r²SCAN gives an unsupported Ø 0.58 nm nanowire with [100] axial orientation, made of RhAl (Pm3̄m, #221) (6-atom Al₃Rh₃ repeat unit, axial transport at 300 K) (remark: not checked against measurements) a ballistic conductance of 3.05 G₀, a ballistic conductance per cross-sectional area of 0.889 ×10¹⁵ S/m², a ratio to the bulk's ballistic conductance per area of 1.90 and a ratio to the bulk's conductivity (at the same constant relaxation time) of 1.41.